DFT results

F⁻ formation from gaseous OsF$_5$ by electron-induced ion-pair dissociation, leaving OsF$_4$⁺ by r2SCAN-D4//ωB97X-D3(BJ) (remark: not checked against measurements; a ground state's spin is unsure) -> E$_{th}$ (thermochemical, 0 K) 10.96 eV
gas-phase dissociative electron attachment e⁻ + Si(NEt2)(OMe)2 → Si(OMe)2 + NEt2⁻ by PBE0-D3(BJ)//ωB97X-D3(BJ) (remark: not checked against measurements) -> E$_{th}$ (thermochemical, 0 K) 1.35 eV
electron-impact ion-pair formation from gas-phase La(SiH$_3$)$_3$ yielding rearranged La(SiH$_3$)$_2$⁺ and the SiH$_3$⁻ anion by PBE0-D3(BJ)//ωB97X-D3(BJ) (remark: not checked against measurements) -> E$_{th}$ (thermochemical, 0 K) 6.25 eV
the gas-phase ion-pair formation e⁻ + SiCl3(acac) → SiCl2(acac)⁺ + Cl⁻ + e⁻, acac: acetylacetonato by PBE0-D3(BJ)//ωB97X-D3(BJ) (remark: not checked against measurements) -> E$_{th}$ (thermochemical, 0 K) 5.39 eV
gas-phase dissociative electron attachment e⁻ + Si(OMe)3(OEt) → Si(OMe)2(OEt) + OCH3⁻ by r2SCAN-D4//ωB97X-D3(BJ) (remark: not checked against measurements) -> E$_{th}$ (thermochemical, 0 K) 3.57 eV
O⁻ formation from gaseous IrO$_2$ by electron-induced ion-pair dissociation, leaving IrO⁺ by B2GP-PLYP-D3(BJ)//ωB97X-D3(BJ) (remark: not checked against measurements; includes a large, rough spin-orbit shift) -> E$_{th}$ (thermochemical, 0 K) 13.86 eV
gas-phase dissociative ionization e⁻ + MoCl3(NMe2) → MoCl2(NMe2)⁺ + Cl + 2 e⁻ by PBE0-D3(BJ)//ωB97X-D3(BJ) (remark: not checked against measurements) -> E$_{th}$ (thermochemical, 0 K) 11.05 eV
SF$_5$ + Cl⁻ channel of DEA to gaseous SF$_5$Cl by r2SCAN-D4//ωB97X-D3(BJ) (remark: not checked against measurements) -> E$_{th}$ (thermochemical, 0 K) -1.24 eV
gas-phase dissociative ionization e⁻ + PGMEA → CH3OCH2CH(CH3)OCO⁺ (as loosely held pieces) + CH3 + 2 e⁻, parent molecule: 1-methoxy-2-propyl acetate by r2SCAN-D4//ωB97X-D3(BJ) -> E$_{th}$ (thermochemical, 0 K) 9.65 eV
TaI$_4$ + I⁻ channel of DEA to gaseous TaI$_5$ by CCSD(T)//ωB97X-D3(BJ) (remark: not checked against measurements) -> E$_{th}$ (thermochemical, 0 K) -1.13 eV
the gas-phase dissociative ionization e⁻ + Te(OH)(OEt) → Te(OH) + OEt⁺ (rearranged) + 2 e⁻ by PBE0-D3(BJ)//ωB97X-D3(BJ) (remark: not checked against measurements) -> E$_{th}$ (thermochemical, 0 K) 8.61 eV
gas-phase dissociative electron attachment e⁻ + HfH(NMe2)2 → HfH(NMe2) + NMe2⁻ by r2SCAN-D4//ωB97X-D3(BJ) (remark: not checked against measurements; the spin-orbit correction may lower a closed shell slightly too much) -> E$_{th}$ (thermochemical, 0 K) 3.65 eV
gas-phase dissociative ionization e⁻ + BMe(OH) → B(OH)⁺ + CH3 + 2 e⁻ by ωB97M-V//ωB97X-D3(BJ) (remark: not checked against measurements) -> E$_{th}$ (thermochemical, 0 K) 12.01 eV
the gas-phase dissociative electron attachment e⁻ + BCl3(PH3) → BCl2(PH3) + Cl⁻ by B2GP-PLYP-D3(BJ)//ωB97X-D3(BJ) (remark: not checked against measurements) -> E$_{th}$ (thermochemical, 0 K) 0.90 eV
TiCl$_3$(NH$_3$) + Cl⁻ channel of DEA to gaseous TiCl$_4$(NH$_3$) by B2GP-PLYP-D3(BJ)//ωB97X-D3(BJ) (remark: not checked against measurements) -> E$_{th}$ (thermochemical, 0 K) -0.12 eV
gas-phase ion-pair formation e⁻ + HfCl4(PMe3) → HfCl4⁻ + PMe3⁺ + e⁻ by ωB97M-V//ωB97X-D3(BJ) (remark: not checked against measurements) -> E$_{th}$ (thermochemical, 0 K) 7.66 eV